PBEsol ΔSCF on HSE06 geometries predicts that a Si atom (bonded to 4 O at 1.61 to 1.62 Å; 5.9 Å into the amorphous SiO2 from the interface) in a stack of SiO2 on (001)-oriented Si0.75Ge0.25 strained to match the silicon lattice (remark: atoms' shifts narrowly missed their lab check; one small model of the interface; the alloy is an ordered stand-in; the frozen core made Si's shifts 12% too large in test molecules; includes this model's interface dipole) has a silicon 2p binding energy minus its average over the interior of the Si0.75Ge0.25 of 3.88 eV, a ΔEB(Si 2p, initial state) relative to the Si0.75Ge0.25 interior mean of 1.49 eV and a final-state screening component of the Si 2p XPS shift from the mean line in the bulk-like region of the Si0.75Ge0.25 of 2.39 eV.
RPBE//r2SCAN+rVV10 gives the reaction In(C2H5)2* + F* + Zn(C2H5)2(g) → In(C2H5)3* + ZnF(C2H5)(g) at a top In atom (originally bonded to 3 O and 3 F) on fluorinated (111) surface of cubic bixbyite In2O3, 3.4 F atoms/nm² (1.78 nm² slab cell) (remark: not checked against measurements; a state may be metastable) an energy of reaction for ligand uptake of 1.64 eV.
r2SCAN (VASP) gives bismuth at a substitutional arsenic site at the extrinsic stacking fault on the (111) plane in gallium monoarsenide (F-43m, no. 216) (defect charge of 0) a QTAIM charge of Bi in the site adjacent to the fault plane of -0.3 e, a minimum Bi–Ga separation for the site nearest the fault plane of 2.637 angstrom, a Bi off-site displacement (site nearest the fault plane) of 0.01 angstrom, a Bader charge of Bi far from the fault of -0.3 e, a minimum Bi–Ga distance far from the fault plane of 2.638 angstrom and an off-site shift Δr(Bi) at a site remote from the fault of 0.00 angstrom.
PBE0-D3(BJ)//ωB97X-D3(BJ) predicts that the gas-phase dissociative ionization e⁻ + SiH3(CH2Ph) → SiH3 + CH2Ph⁺ + 2 e⁻ (remark: not checked against measurements) has a reaction threshold energy from thermochemistry at 0 K of 10.32 eV.
LAK on r2SCAN geometries predicts that an H atom (neighbours Zn at 1.66 Å (which has 3 O), Zn at 1.83 Å (4 O); nearest O at 2.42 and 2.60 Å) at interstitial H (charge -1; as H on metal; nearest metals Zn at 1.7 Å, Zn at 1.8 Å, Ga at 2.2 Å, Zn at 2.9 Å and Zn at 3.1 Å) in In-Ga-Zn oxide (amorphous, 1:1:2 metal atomic ratio) (remark: such values missed their lab check, which had only other elements; a learned potential made the glass; usually not the lowest form at this charge; includes a lasting rearrangement of the glass) has a C_Q(²H) of 0.032 MHz and a quadrupolar asymmetry parameter ηQ of 0.81.
r2SCAN-D4/SMD//B3LYP-D4 gives NH3-mediated W–O bond scission in the WO3 model cluster WO2(OH)-OWO2OH in water (1 M etchant, 3 more waters treated explicitly, bond from the metal to the incoming group forms first) (remark: this method missed its lab check; the change with temperature is unreliable; the metal has fewer neighbors than in many solids, so may react far more easily than its film; the metal may hold too few waters; ωB97M-V's barriers on metals are below measured ones; forms with a further bridge, which can be much lower, were left out) a log10 k (Eyring, per bond, k in s⁻¹, 80 °C, 1 M etchant) of 1.5.
r2SCAN+rVV10//rev-vdW-DF2 predicts that solid In(C7H13N2)(Me)2 (C7H13N2 has SMILES CN=C(C)C=C(C)[N-]C) (molecular crystal, space group P21212, hypothetical packing copied from the Al analogue) (remark: the same calculation in rev-vdW-DF2 missed its lab check on differences between like compounds; the real compound may be bridged, and far less volatile) has a ΔE_sub (static, no vibrations) of 104.6 kJ/mol and a Δ_subH at 298 K of 98.0 kJ/mol.
r2SCAN ΔSCF on r2SCAN+rVV10 geometries predicts that a surface O atom (bonded to Ir, and to C of the adsorbate; 0.8 Å above the adsorbate-free surface's top heavy atom) beside reacted CF2 (split into CF (on Ir and O) and F (on Ir)) on Ir(111), with a quarter layer of O in fcc hollows (2×2) (coverage 0.98 per nm²) (remark: its lab check passed, but had no case like this; other products may be lower) has a binding energy of the O 1s photoemission line (zero at the Fermi level, calibrated using one measured line) of 531.00 eV.